crystal & system & theory & remark & ⁷¹Ga NMR quadrupolar coupling parameter C_Q [MHz] \\
\hline
reduced-density amorphous InGaZnO$_{4}$ (ρ = 4.75 g cm⁻³) & Ga atom (bonded to 4 O; 3.15 Å from the defect) at an O vacancy holding two H (charge +2; as one H on metal and a hydroxyl; the missing O was bonded to 2 In and 1 Zn; nearest metals In at 2.0 Å, Zn at 2.5 Å, Zn at 2.8 Å, Zn at 3.7 Å and Ga at 4.0 Å) & LAK on r2SCAN geometries & such values missed their lab check; a learned potential made the glass; includes a lasting rearrangement of the glass & 18.3 \\